formula	symmetry	case	functional	remark	result
O8 Sr6 Ti1	Fm-3m	O vacancy, 24e Wyckoff site, (x, y, z) = (0.2, 0, 0)	r2SCAN with HSE06 band edges	further charges may be stable	number of singly occupied orbitals in the +2 charge state 0.00; number of singly occupied orbitals in the +1 charge state 1; number of singly occupied orbitals in the 0 charge state 0.00
B2 Cs1 Nb1 O6	Pmn2_1	Cs vacancy	r2SCAN with HSE06 band edges	further charges may be stable	trap level Et − Ev (-/0) 1.23 eV; trap depth Ec − Et (-/0) 3.59 eV
zinc-blende AlAs	-	interstitial S (S_i) diffusion, charge state -2	HSE06	r2SCAN's value in the smaller cell, where this and the later corrections are taken, differs from the larger cell's by 0.24 eV	migration energy Em for 3D transport 1.43 eV
Cu1 Ga1 Mg2 Se4	I-42m	Mn dopant on a Mg site	r2SCAN with HSE06 band edges	Its formation energy is below zero at every Fermi level, so either the crystal takes up this defect in bulk, or a competing phase that would limit it isn't listed	number of singly occupied orbitals in the 0 charge state 5
As3 Ge3 Rb1	Pnma	N dopant on an As site, Wyckoff position 4c at (0.12, 0.25, 0.42), growth conditions giving the defect its lowest formation energy	r2SCAN+rVV10 with HSE06 band edges	-	formation energy at the VBM for charge state 0 1.74 eV; formation energy at the VBM for charge state -2 4.38 eV
ZB GaAs	-	complex of a Si dopant on a Ga site and a Si dopant on a Ga site	HSE06	-	spin magnetic moment in the +2 charge state 0 μ_B
monoclinic ZrO2	P21/c	F on O's site next to a vacancy of Zr	HSE06	the host may rearrange around F_O–v_Zr(+1); F_O–v_Zr can rearrange into a lower defect; the host may rearrange around v_Zr(0); v_Zr can rearrange into a lower defect	binding energy of the complex for F_O^{+} + V_Zr^{0} → (F_O-V_Zr)^{+} (energy cost of separating the pair) 0.40 eV
Cd2 Mg1 S1 Se2	Cmc2_1	N dopant on a Se site	r2SCAN+rVV10 with HSE06 band edges	further charges may be stable	trap level Et − Ev (-/0) 0.63 eV; trap depth Ec − Et (-/0) 1.84 eV
ilmenite-type ZnTiO3	R-3	Cl dopant on an O site	r2SCAN with HSE06 band edges	further charges may be stable	free-to-bound emission linewidth at 300 K (hole capture in charge state 0) 0.61 eV
FeSnRuO6	P42nm	(001) surface, ending in half a plane of FeO2 over SnO2	r2SCAN	-	electron work function 6.12 eV
Ba1 F8 Sr3	Pm-3m	Sr on the Ba site	r2SCAN with HSE06 band edges	Its formation energy is below zero at every Fermi level, so either the crystal takes up this defect in bulk, or a competing phase that would limit it isn't listed	PL FWHM (300 K, electron capture, initial charge +1) 1.02 eV
Cd1 Cu2 S1 Se3 Sn1	Cm	Al dopant on a Sn site, growth conditions giving the lowest defect formation energy	r2SCAN with HSE06 band edges	-	formation energy at the VBM for charge state 0 1.12 eV; formation energy at the VBM for charge state -1 1.16 eV
Cl1 I2 La2 N1	C2/m	-	r2SCAN+rVV10	-	calculated smallest direct gap including spin–orbit coupling (SOC) 2.00 eV
Bi1 I1 O3 Te1(210)	P2_1/c	Bi termination above BiTeO2, from the bulk band edges	HSE06	-	conduction band minimum below the vacuum level 2.58 eV
Ba2 S2 Si1 Te2(001)	P2_1/m	Ba termination above Te, from the bulk band edges	r2SCAN+rVV10	-	IP 3.82 eV
Lu2 Mo1 O6(102)	I-42m	O (out of LuO2) termination above LuO (out of LuO2) and MoO2, from the bulk band edges	HSE06	-	conduction band minimum below the vacuum level 3.00 eV